compound & space group & system & method & remark & result \\
\hline
BN (boron nitride) & F-43m & nickel atom occupying a boron lattice site, net spin moment: 2 μB for charge -1, 1 μB for charge -2 & hybrid DFT (HSE06) & such values missed their lab check & relaxation energy (charge -1, from the geometry of charge -2) 0.45 eV; Huang Rhys factor (charge -1, from the geometry of charge -2) 4.8; effective phonon energy (charge -1, along the -1/-2 configuration coordinate) 78 meV; relaxation energy (charge -2, from the geometry of charge -1) 0.43 eV; Huang Rhys factor (charge -2, from the geometry of charge -1) 4.6; effective phonon energy (charge -2, along the -1/-2 configuration coordinate) 76 meV \\
hafnon (hafnium silicate) & - & titanium-yttrium pair (Ti$_{\mathrm{Hf}}$–Y$_{\mathrm{Hf}}$), charge 0, spin 1/2, about C1 symmetry, nucleus: Ti with 8 O at 1.96 to 2.57 Å, part of the defect, 2.18 Å from the atom with the most spin & hybrid DFT (HSE06) & transition-metal guests' couplings missed their lab check & isotropic ⁴⁷Ti hyperfine coupling a 4.08 MHz; axial ⁴⁷Ti hyperfine coupling b (A∥ = a + 2b) 0.17 MHz \\
interstitial F in the Cu(111) subsurface & - & fluorine overlayer of 5.9 atoms/nm² (3 per cell), most loosely bound atom at its most stable interstitial site 2.15–4.3 Å deep, others left adsorbed & RPBE on rescaled rev-vdW-DF2 geometries & the same calculation in rev-vdW-DF2 missed its lab check on pure metals; a host atom moved far off its site; metastable, as a structure with a displaced host atom lies lower & energy relative to F on the surface 2.69 eV \\
the gas-phase reaction Cu(acac)(CNMe) → Cu(acac) + CNMe & - & CNMe: methyl isocyanide, acac: acetylacetonato & a collision-limit estimate on ωB97M(2)//PBE0-D3(BJ) & not checked against measurements & log10 of an upper bound on the high-pressure rate constant in s⁻¹ (200 °C) -3.9; log10 of an upper bound on the high-pressure rate constant in s⁻¹ (300 °C) -0.2; log10 of an upper bound on the high-pressure rate constant in s⁻¹ (400 °C) 2.4 \\
a bilayer of MoSSe (Se-Mo-S from the bottom) on MoSSe (S-Mo-Se from the bottom) in AbA BcB stacking & - & under a vertical pressure of 1 GPa, sites lettered from the bottom, anions in capitals & rev-vdW-DF2 with spin-orbit coupling & not checked against measurements & valence band maximum relative to the vacuum above (at Γ) -6.034 eV; share of the valence band maximum on layer 1 from the bottom 45 %; share of the valence band maximum on layer 2 from the bottom 55 %; conduction band minimum relative to the vacuum above (at 0.55 of the way from Γ to K) -4.823 eV; share of the conduction band minimum on layer 1 from the bottom 58 %; share of the conduction band minimum on layer 2 from the bottom 42 % \\
SiF$_{4}$ adsorbed on Si-terminated IrSi(011) (b < a < c) precovered with 15.3 Si nm⁻² & - & 1.57 nm² of surface per periodic cell & rev-vdW-DF2 & this method missed its lab check on clean surfaces; the layer is metastable & adsorption energy (negative if bound) -0.24 eV; change in adsorption energy from the clean surface (positive if weaker) -0.01 eV \\
first transition state in the aqueous oxidation of the Si-Si bond of Si(SiH3)2F-SiH3 (a cluster model of silicon) by H2O2 with NH3 & - & 3 further explicit waters, etchant at 1 mol/L, its parts already together, multistep oxidation; at this point: Si-O forms and H transfer & B3LYP-D4/C-PCM & - & Si-Si distance (bond to the leaving group) 2.352 Å; magnitude of the imaginary frequency 329 cm-1; Si-O distance (forming bond) 2.427 Å; angle between the forming bond and the bond to the leaving group 81 degrees \\
fluorinated monoclinic HfO$_{2}$(-111) surface (18.3 F/nm²) & - & C atom (bonded to 3 H and Si; one of 3 alike) of intact adsorbed SiMe3(OMe), coverage = 0.76/nm2 & PBEsol ΔSCF on r²SCAN+rVV10 geometries & not checked against measurements; the surface is metastable, as it has a lower form; a bond of the surface opens & core-level C 1s binding-energy shift (relative to C bonded to 3 H and Si in gaseous SiMe3(OMe)) 0.96 eV \\
amorphous indium gallium zinc oxide with an atomic ratio of In:Ga:Zn = 1:1:2 & - & O atom (of a hydroxyl; neighbours Zn at 2.05 Å (which has 5 O), Zn at 2.06 Å (4 O), In at 2.37 Å (5 O); H at 0.966 Å; 0.97 Å from the defect) at interstitial H (charge +1; as a hydroxyl; nearest metals Zn at 2.5 Å, Zn at 2.6 Å, In at 2.8 Å, Zn at 2.8 Å and Zn at 2.9 Å), broadening = 1 eV, energy calibrated to expt. ZnO peak & r²SCAN with half a core hole & not checked against measurements; a learned potential made the glass & peak cross-section of the O K-edge absorption (1st of 3 peaks) 0.89 Mb; peak cross-section of the O K-edge absorption (2nd of 3 peaks) 1.25 Mb; peak cross-section of the O K-edge absorption (3rd of 3 peaks) 0.46 Mb \\
wurtzite GaN & P63mc & Cd on Ga's site next to Zn on Ga's site, charge -1, spin 1/2, about C1 symmetry, nucleus: Cd with 4 N at 2.15 to 2.22 Å, part of the defect, 2.22 Å from the atom with the most spin & PBEsol on HSE06 geometries & the isotropic part lacks core polarization & isotropic ¹¹¹Cd hyperfine coupling a 133 MHz; axial ¹¹¹Cd hyperfine coupling b (A∥ = a + 2b) -29.4 MHz \\
gaseous cyclo[CH2CH2CHCHCHCHCHCH] & - & - & PBE0-D3(BJ) & - & dipole moment 0.85 D; HOMO energy -6.10 eV; calculated HOMO-LUMO gap 4.81 eV; zero-point energy 412.2 kJ/mol; standard entropy at 298 K 344 J/(mol K) \\
alpha-germanium & - & carbon–vacancy pair (C$_{\mathrm{Ge}}$–V$_{\mathrm{Ge}}$), at the measured lattice, charge -1, spin 1/2, about Cs symmetry, nucleus: Ge with 4 Ge at 2.45 to 2.46 Å, 5.81 Å from the atom with the most spin & DD-PBE0 on HSE06 geometries & sensitive to the k-mesh; the isotropic part lacks core polarization & isotropic ⁷³Ge hyperfine coupling a -2.79 MHz; axial ⁷³Ge hyperfine coupling b (A∥ = a + 2b) -0.68 MHz \\
amorphous oxide of In and Ga in the atomic ratio 1:2 & - & O atom (bonded to 3 Ga at 1.81 to 1.97 Å) (the lower in coupling of 2 such), no defects, quench #4 & HSE06 on r²SCAN geometries & such values missed their lab check; a learned potential made the glass & quadrupole coupling C_Q of ¹⁷O 5.50 MHz \\
cation-codoped polar orthorhombic ZrO$_{2}$ containing Ca (3.12% of cation sites) and W (3.12% of cation sites) & - & 0 GPa, one Zr$_{30}$CaWO$_{64}$ quasirandom supercell, spatially uniform +P to −P switching, cross-plane oxygen motion through Pbcm & r²SCAN+rVV10 & this method missed its lab check; real films switch at far lower fields & intrinsic coercive field from the path's steepest slope (forward) 14.2 MV/cm; intrinsic coercive field from the path's steepest slope (backward) 14.8 MV/cm \\
amorphous indium gallium zinc oxide with an atomic ratio of In:Ga:Zn = 1:4:1 & - & O atom (bonded to 1 In, 1 Ga and 1 Zn; 2.76 Å from the defect) at interstitial H (charge +1; as a hydroxyl; nearest metals Ga at 2.4 Å, Ga at 2.4 Å, Ga at 2.8 Å, Zn at 3.0 Å and Ga at 3.1 Å) & DFT (r2SCAN) & such values missed their lab check; a learned potential made the glass & quadrupole coupling C_Q of ¹⁷O 4.25 MHz; field-gradient asymmetry η 0.48 \\
amorphous InGaZnO4 (cooled at 3 K/ps) & - & metal with a share of the trapped electrons at an O vacancy (charge 0) & LAK ΔSCF on r²SCAN geometries & not checked against measurements; a learned potential made the glass & core-level Ga 2p binding-energy shift (relative to its element's mean in the defect-free film, mean over 20 sites where that is Ga) -0.41 eV; core-level Ga 2p binding-energy shift (relative to its element's mean in the defect-free film, lowest of 20 sites where that is Ga) -0.93 eV; core-level Ga 2p binding-energy shift (relative to its element's mean in the defect-free film, highest of 20 sites where that is Ga) 0.11 eV; scatter (1σ) of the core-level Ga 2p binding-energy shift (over 20 sites where that is Ga) 0.28 eV \\
rutile SnO2 & P42/mnm & Re on Sn's site, charge +2, spin 1/2, about D2h symmetry, nucleus: Sn with 6 O at 2.04 to 2.14 Å, 3.22 Å from the atom with the most spin, mean of 2 alike & hybrid DFT (HSE06) & the isotropic part lacks core polarization & isotropic ¹¹⁹Sn hyperfine coupling a -874 MHz; axial ¹¹⁹Sn hyperfine coupling b (A∥ = a + 2b) -22.3 MHz \\
bare bixbyite In$_{2}$O$_{3}$(111) slab & - & etch step *OH + *OH → *O + H2O(g) (H2O forming from OH and a neighbouring OH; once the site has reacted with 2 HF), computational cell spanning 1.78 nm² in the surface plane & HSE06-D3(BJ)//r²SCAN+rVV10 & not checked against measurements; the initial surface may have a lower form; the product is barely a minimum & reverse barrier (from the adsorbed products) 0.03 eV \\
In adatom on freestanding monolayer 1T-HfSe$_{2}$ & - & - & dielectric-dependent range-separated hybrid r²SCAN & - & most stable charge with Fermi level in mid gap 1 e; highest stable charge 1 e; lowest stable charge 0.00 e \\
Ta$_{2}$N (ditantalum nitride) & P-31m & lanthanum atom occupying a tantalum lattice site & DFT (r2SCAN) & not checked against measurements & solution energy (against bulk La and bulk Ta) 3.17 eV \\
perovskite CaTiO3 with 2 K for Ca and 2 Ta for Ti in 8 formula units & - & one quasi-random cell, stress-free, space group Cc, pseudocubic axes a ≤ b ≤ c & r²SCAN+rVV10 & not checked against measurements & lattice constant a 3.859 Å; lattice constant b 3.859 Å; lattice constant c 3.878 Å; volume per formula unit 57.75 Å³ \\
reaction Ru(C2H5)Cp(CO)2* → Ru(C2H4)Cp(CO)2* + H* on Ru(10-15) precovered with 1.8 (Cp) per nm² & - & 1.69 nm² of surface per periodic cell & rev-vdW-DF2 & this method missed its lab check on clean surfaces' barriers; the barrier may be far too high, as the path may not begin at the reactant's lowest pose; it binds differently on the clean surface & energy of the transition state less that on the clean surface, both relative to the gas 0.29 eV \\
zincblende silicon carbide & - & nickel atom occupying a silicon lattice site, 3C polytype, charge -1, spin 3/2, about Td symmetry, nucleus: Si with 4 C at 1.85 to 1.90 Å, 3.07 Å from the atom with the most spin, mean of 12 alike & r²SCAN on HSE06 geometries & the isotropic part lacks core polarization & isotropic ²⁹Si hyperfine coupling a -0.08 MHz; axial ²⁹Si hyperfine coupling b (A∥ = a + 2b) -0.39 MHz \\
initially bare TiN(100), then modified (N replaced by 3 F: 8.4 per nm²) & - & recoil ejection of F from the surface, kick along the outward normal to the F atom, which has 1 F-Ti bond to the surface and is outermost, 0.71 nm² cell at 0 K & r²SCAN molecular dynamics & not checked against measurements & outward kinetic energy left to the F once it has escaped (estimated after a recoil of 9.341 eV) 2.31 eV \\